tetragonal YRh₂IrC (P4/mmm) was studied in r²SCAN, where its incompressibility equals 223 GPa. Pd3AuSb6Te2 (R-3) was studied in r²SCAN, where its incompressibility equals 88 GPa. Within r²SCAN+rVV10 shifted to the HSE06 gap, BaCaZnP2 (Cmc21) is found to have a refractive index na at 589 nm of 3.55, a b-axis refractive index at 589 nm of 3.82 and a c-axis refractive index at 589 nm of 3.34. Ti2ON2 (P1) was studied in r²SCAN shifted to the HSE06 gap, where its computed optical absorption onset relative to Eg equals 0.51 eV, its threshold energy for direct absorption of 10 per micrometer equals 3.00 eV, its direct contribution to the absorption coefficient at 589 nm equals 0.061 per μm and its theoretical maximum power conversion efficiency of a 0.5 μm thick solar cell from direct absorption equals 11.4 %.